Computed values

Task: estimate the MS-PBEl result for TiCu3Zn4 (space group P4/mmm).
Answer: volume 13 Å^3/atom

Q: What does LDA give for cubic barium fluoride (biaxial ε∥ = -3%, (001) plane)?
A: The calculated bandgap is 6.6 eV.
As measured, unstrained BaF2 (Fm-3m) has a band gap of 10.6 eV.

Q: What does PBEsol give for BeSe2 (space group Pa-3) (remark: doubtful)?
A: The average high-frequency dielectric constant is 14.14 and the mean long-wavelength refractive index is 3.760.

Task: estimate the PBEsol result for RuIr2Ag (space group P3m1).
Answer: elastic-constant Debye temperature TD 330.2 K

Task: estimate the PBEsol result for TlSe-type InGaTe2 (space group I4/mcm) (at 4 GPa).
Answer: volume 25 Å^3/atom

Task: estimate the HSEsol result for HfTi3CN3 (space group Pm-3m).
Answer: electronic DOS in a window of about ±0.2 eV centered on the Fermi energy 0.260 states/eV per atom

Task: estimate the rSCAN result for FeGaSi (space group F-43m) (in the FeGaGe lattice) (remark: doubtful: the cells may be in different spin or electronic states, so their differences needn't come from the stated change).
Answer: electronic DOS in a window of about ±0.2 eV centered on the Fermi energy 0.437 states/eV per atom and average Fermi velocity 6.731 10⁵ m/s

Task: estimate the r2SCAN result for TaV2 Laves phase (space group Fd-3m) (biaxial ε∥ = +1.6%, (111) plane).
Answer: lowest optical phonon frequency at Γ (imaginary shown as negative) 153.2 cm^-1

Task: estimate the HSE06 result for In2SeBrCl3 (space group Fmm2).
Answer: density ρ 3.500 g cm⁻³, nearest-neighbor distance averaged over all atoms 2.717 Å, unit-cell parameter a 8.581 Å, length of lattice vector b 10.64 Å, c-axis length 10.28 Å and mean nearest-neighbour distance of Cl 2.439 Å

Q: What does HSE06 give for zincblende SiGe (+1.5% (111) biaxial strain, out-of-plane dimension fixed)?
A: The calculated bandgap is 1.1 eV.
When Si0.5Ge0.5 (alloy, amorphous) is measured, the optical gap is 1.43 eV (film, hydrogenated a-Si,Ge:H, about 50 at.% Ge, magnetron sputtered, Tauc plot).

Task: estimate the r2SCAN result for La3FeBi (space group R3m).
Answer: unit-cell parameter a 7.428 Å, c-axis length 9.211 Å, density ρ 7.714 g cm⁻³, nearest-neighbor distance averaged over all atoms 2.718 Å, d_min(Bi–first shell) 3.714 Å and largest Bi–ligand distance in the first coordination shell 3.772 Å

Task: estimate the PBEsol result for CaBiF5 (space group C2/c).
Answer: volume 13 Å^3/atom